According to SevenNet-0 (machine-learned potential), Fe2CoB2 (space group P4/mbm) (remark: doubtful: it relaxed to a cell whose proportions differ from the given one's by over 8%; without LO-TO splitting) has an ω_max(Γ) of 766 cm^-1. At the HSE06 level, Hg3Zn4Te7 (space group Cm) shows a density ρ of 6.604 g cm⁻³, an average distance from each atom to its closest neighbor of 2.699 Å, a unit cell dimension a of 14.81 Å, a lattice parameter b of 4.465 Å, a c of 13.43 Å and a β (conventional cell) of 95.94 deg. At the PET-OMAD-S (machine-learned potential) level, In4Al3As4P3 (space group R3m) shows a frequency of the lowest Γ-point optical mode (negative values denote imaginary frequencies) of 29.18 cm^-1. According to GGA-PBEsol, Fe3Cu (space group P63/mmc) has a heat of formation of 0.16 eV per atom.